1. aluminum nitride, vacant N site paired with a Zr dopant on an Al site, charge +1, spin 1/2, about Cs symmetry, nucleus: Zr with 4 N at 2.04 to 2.79 Å, part of the defect and with the most spin: hybrid DFT (HSE06) (remark: hardly checked against measurements for such a metal; the orbital term is left out, and may be large; the isotropic part lacks core polarization) b(⁹¹Zr) (axial hf coupling, A∥ = a + 2b) 17.0 MHz
2. HZO (Pc), W dopant on a Hf site paired with an Al dopant on a Hf site, polar orthorhombic phase, Hf and Zr in alternate (001) planes, charge -2, spin 3/2, about C1 symmetry, nucleus: Zr with 7 O at 2.04 to 2.24 Å, 3.39 Å from the atom with the most spin: DD-PBE0 on HSE06 geometries (remark: hardly checked against measurements for such a metal; the isotropic part lacks core polarization) b(⁹¹Zr) (axial hf coupling, A∥ = a + 2b) 0.28 MHz
3. baddeleyite (zirconia), interstitial H atom paired with a Cl dopant on an O site, charge -1, spin 1/2, on the O site with 3 Zr at a mean 2.09 Å, about C1 symmetry, nucleus: Zr with 6 O at 2.04 to 2.38 Å, 1 H at 2.11 Å and 1 Cl at 2.73 Å, 3.56 Å from the atom with the most spin: DD-PBE0 on HSE06 geometries (remark: hardly checked against measurements for such a metal; the orbital term is left out, and may be large; the isotropic part lacks core polarization) b(⁹¹Zr) (axial hf coupling, A∥ = a + 2b) 0.66 MHz